Computed values

## SrCu in Pnma, neutral Sr_i, supercell of 32 atoms
hybrid DFT (HSE06) results
density of states within about 0.4 eV of the Fermi energy: 0.491 states/eV per atom

## Cu5AgO2 in Cm
DFT (r2SCAN) results
formation enthalpy: -0.23 eV per atom